DFT results

Crystal  Symmetry  System  Method  Result
orthorhombic Al1 Fe1 Sc1  Amm2  non-spin-polarized  r²SCAN  theoretical VBM–CBM gap 0.0 eV
BaMgO2  P3121  -  HSEsol  theoretical VBM–CBM gap 4.7 eV
Ti3Pd2  P4/mmm  -  GGA-PBEsol  total magnetic moment per atom 0.0 μB per atom
orthorhombic Fe4 Si2 Tb1  Pnnm  non-spin-polarized  r²SCAN  volumetric mass density 8.02 g/cm³; density of states at the Fermi level 1.434 per eV per atom
monoclinic I2 Pt1 Te1  P2₁/m  (001) facet  r2SCAN+rVV10  VBM depth below vacuum 5.9 eV
monoclinic B1 Mn2 O4  P2₁/c  -  r2SCAN+U  highest magnetic moment on any atom 4.16 μB; magnetization 0.00 T; energy change from FM to the most stable non-FM ordering -13 meV per magnetic atom
In4AsP3  Amm2  -  HSE06, on the structure from B3LYP, of the electrons alone, at long wavelengths  n_HSE06 3.201; optical birefringence from the HSE06 hybrid functional 0.007
trigonal C4 Mo1 Ta4  P3m1  -  r²SCAN  shear modulus G 169.7 GPa; Young's modulus of elasticity 430 GPa
orthorhombic Ca14 Cu1 Hg1 O16  Pmmm  -  r2SCAN+U  highest Γ-point phonon frequency without LO–TO splitting 497 cm⁻¹
rhombohedral C1 Hf6  R-3  spin-orbit: if heavy  the bands' velocities (r2SCAN, with PBEsol's spin-orbit correction)  plasma energy ħω_p calculated with r2SCAN, including any SOC shift 1.71 eV
calcite-type GaBO₃  -  -  DD-r2SCANH with spin-orbit coupling  bandgap difference (lowest direct − fundamental, DD-r2SCANH) 0.00 eV
orthorhombic Mg2 O5 Sr3  Immm  -  r²SCAN  formation energy -2.7 eV per atom
trigonal C2 Hf1 Ta3  P-3m1  -  r²SCAN  shear modulus G 139.8 GPa; Young's modulus of elasticity 349 GPa
orthorhombic Be1 Cd1 Se2  Pna2₁  -  strained cells' stresses (r2SCAN+rVV10)  AMSET input longitudinal modulus 104 GPa
ZnAl2GeN4  Pmn21  (110) surface  r²SCAN  surface energy 2.0 J m⁻²
monoclinic Bi5 O2 S5  C2/m  (001) facet  r²SCAN  surface energy 0.2 J m⁻²
tetragonal Ge1 Mg2 N4 Si1  I-4  -  HSE  theoretical VBM–CBM gap 4.8 eV
half-Heusler MgPdSb  -  -  r2SCAN with the coupling to phonons  r2SCAN Sommerfeld coefficient 3.83 mJ/(mol K²)
tetragonal Mo1 Ni1 O6 Sr2  I4/m  -  HSE06, on the structure from r2SCAN+U, of the electrons alone, at long wavelengths  RI 2.174; birefringence δ 0.003
MoGeSi  I4mm  -  r²SCAN  photon-energy span of the hyperbolic band 0.00 eV; CIELAB chroma 3; lightness index L* 78.5; CIE a* -3; CIE b* 0.0; lowest of the three principal plasma energies 2.03 eV
cubic Al4 Mn3 O12 Y1  Im-3  -  r2SCAN+U  total magnetic moment per atom 0.0 μB per atom
monoclinic Hf1 S6 Zr1  Pm  -  r2SCAN+rVV10  phononic thermal conductivity κph parallel to the crystallographic a axis at room temperature from the BTE at the r2SCAN level 10.36 W/(m·K); r2SCAN lattice thermal conductivity κL in the b direction at room temperature from the phonon Boltzmann equation 21.58 W/(m·K); lattice thermal conductivity along the c axis at room temperature (BTE, r2SCAN) 1.79 W/(m·K); phonon mean free path at 50% cumulative lattice thermal conductivity at room temperature (BTE, r2SCAN) 75.0 nm; average lattice thermal conductivity κL at room temperature without isotope scattering (Boltzmann transport equation, r2SCAN) 11.33 W/(m·K); relative weight of four-phonon processes in the scattering of heat-conducting phonons at room temperature (r2SCAN Boltzmann transport) 8.8 %
tetragonal Au1 In1 Te2  I-42d  temperature: 300, grain: 20, mass of: Au, mass: 107.9  Boltzmann equation in r2SCAN, with Au's mass set to 107.9  r²SCAN BTE mode-averaged phonon linewidth normalized by frequency at room temperature with mass substitution on one element 12.43 %
Ca2Al2O5  Ima2  -  HSE  atomic volume 11 Å³/atom
CuAl2-type FeSn₂  -  (312) facet  r²SCAN  vacuum work function 4.2 eV
B19 MoRh  Pmma  -  r²SCAN  volumetric mass density 11.40 g/cm³; signed distance to the hull of all other phases (positive above) 0 meV atom⁻¹; cohesive energy 5.73 eV per atom; density of states at the Fermi level 0.74 per eV per atom
cubic Mo3 Pd1  Pm-3n  -  r²SCAN  bulk modulus B0 261 GPa
tetragonal Ga1 Ir1 O4  I4₁md  -  r²SCAN  highest magnetic moment on any atom 0.52 μB; magnetization 0.00 T; absolute spin polarisation at the Fermi level 0.00 %; energy change from FM to the most stable non-FM ordering -18.7 meV per magnetic atom
tetragonal Mo7 Zr1  P4/mmm  (211) facet  GGA-PBEsol  surface energy 3.2 J m⁻²
hexagonal YGaO₃  P6₃cm  -  HSE  300 K lattice thermal conductivity (LTC) along a from the Peierls–Boltzmann equation using HSE06 8.79 W/(m·K); bb component of the lattice thermal conductivity tensor at room temperature (BTE with HSE06 force constants) 8.79 W/(m·K); c-axis κl at room temperature obtained by solving the BTE at the HSE06 level 13.49 W/(m·K); Λ at κ_cum/κL = 0.5 (HSE06 phonon BTE, 300 K) 91.4 nm; average isotopically pure lattice thermal conductivity at room temperature (BTE, HSE06) 10.46 W/(m·K); proportion of heat-carrying phonon scattering due to 4-phonon interactions at room temperature (Peierls-Boltzmann equation, HSE06 hybrid functional) 3.7 %
monoclinic Ca1 Gd2 Te4  C2/m  -  HSE  theoretical direct gap Eg^dir 1.95 eV
tetragonal Mg1 Sn2 Sr1 Zn1  P4/nmm  (110) facet  r²SCAN  vacuum work function 3.9 eV